First-principles data

According to r²SCAN, the (110) surface of CuAg [P4/mmm, #123] (film thickness 8.2 Å) has a calculated band gap Eg of 0.0 eV. According to r²SCAN, GaRh18La3Si11 [C2, #5] has a unit cell dimension a of 10.39 angstrom, a b of 12.14 angstrom and a unit cell dimension c of 8.011 angstrom. At the r²SCAN level, GaVHf [P4/nmm, #129] shows a density of states within about 0.2 eV of the Fermi energy of 0.783 states/eV per atom. At the r²SCAN level, GaCoMo4Se7S [R3m, #160] shows a largest single-site spin moment (m_max) of 1.460 Bohr magnetons. At the PBEsol level, Cr substituting for Fe in Fe2PtPdSi2 [P4mm] (1 in 8) shows a substitution energy of 0.8 eV. According to HSE06, the (100) surface of Ta2WTiC4 [I-4m2] (4.4 Å film) (remark: doubtful) has a density of states within about 0.2 eV of the Fermi energy of 0.241 states/eV per atom. According to r²SCAN, a neutral Rb vacancy (next to 1 Au and 5 Br) in Rb4AuBr3 [Cmmm] (32-atom cell, from the pure elements) has an E_f of 4.5 eV. According to rVV10, Fe2Mn3Ge3 [Fmmm, #69] has a magnetocrystalline anisotropy K per atom (K > 0 for an easy axis) of 0.006 meV/atom, a MAE per unit volume (positive for easy-axis anisotropy) of 0.080 MJ/m³, an orbital part of the moment on the most strongly magnetic element of 0.018 Bohr magnetons, a formation energy referenced to the Im-3m phases of Mn5Ge3 and Fe5Ge3 of -22.32 meV/atom, a Hill-averaged Poisson ratio of 0.282 and a polycrystalline longitudinal sound velocity of 6.123 km s⁻¹. According to PBEsol, a Ti substitutional on Zr (next to 2 Nb and 6 Rh) in Rh5NbZr6 [C2/m, #12] (1 of 12 replaced) has a density of states within about 0.4 eV of the Fermi energy of 0.763 states/eV per atom. At the PBEsol level, a Si substitutional on B in Al2BAs3 [I-4m2, #119] (1 of 5 replaced) shows a substitution energy of -0.6 eV. According to BEEF-vdW, AgRbBr3 [I4/m, #87] has a formation energy of -1.1 eV atom⁻¹. At the r²SCAN level, Al3GaAs2P2 [Pm, #6] shows a ΘD (elastic) of 448.0 K. At the WC level, the (010) surface of MoTa2N3 [Pmc21, #26] (film thickness 8.9 Å) shows an electron work function of 4.7 eV. According to r²SCAN+SOC, a neutral vacancy on the Zn sublattice in ZnY4Se3 [I4/mmm, #139] (cell size N_atoms = 32) has a density of states within about 0.4 eV of the Fermi energy of 0.434 states/eV per atom. At the r²SCAN+SOC level, the (100) surface of MoTa3 [Pmma, #51] (film thickness 6.9 Å) (remark: doubtful: it includes the strain energy of another functional's geometry) shows a surface energy of 2.8 J/m². According to HSE06, a S substitutional on N in Hf4BN2 [Cmcm, #63] (1 of 12 replaced) has a density of states within about 0.4 eV of the Fermi energy of 0.260 states/eV per atom.